When a neutral missing Au atom in TiAu4Zn3 (space group No. 123) (cell size N_atoms = 32) is calculated with PBEsol, the density of states within about 0.4 eV of the Fermi energy is 0.512 states/eV per atom.

When the (010) face of LaYO4 (space group No. 8) (5.9 Å thin film) is calculated with r²SCAN+D3(BJ), the specific surface energy is 1.36 J/m^2.

When a neutral missing In atom (11-fold site) in Zr2In9 (space group No. 147) (cell size N_atoms = 33) is calculated with r2SCAN, the average outward displacement of the defect's nearest neighbors is -0.095 Å and the largest host-atom relaxation distance is 0.248 Å.

When bulk SrRh2 (C15, Fd-3m) is measured, the band gap is 0 eV (a metal, no gap). When the (10-10) face of SrRh2 (space group No. 194) (9.3 Å thin film) is calculated with HSE06, the calculated electronic band gap is 0.00 eV.